DFT results

DFT-PBEsol gives BiTlF$_{6}$ (Fm$\bar{3}$m, #225) (-1.2% uniaxial strain along [001]) a strain energy per atom of 2.055 meV atom⁻¹ and a σ (uniaxial, tension positive) of -2.288 GPa.
PET-OMAD-S (machine-learned potential) gives TiIrCuAl5 (P3m1) (+1% biaxial strain in the (0001) plane) a strain energy per atom of 2.337 meV atom⁻¹ and an avg. in-plane stress (+ = tension) of 2.427 GPa.